Q: What does r2SCAN give for Sr2BiSbO6 (space group P21/c)?
A: The mass per unit volume is 6.80 g cm⁻³, the energy relative to competing phases is 5 meV atom⁻¹ and the E_coh per atom is 4.78 eV per atom.

Task: estimate the r2SCAN result for Zr₄BN (space group Imma).
Answer: mass per unit volume 6.12 g cm⁻³, energy relative to competing phases 51 meV atom⁻¹, E_coh per atom 6.53 eV per atom and N(E_F) 0.34 per eV per atom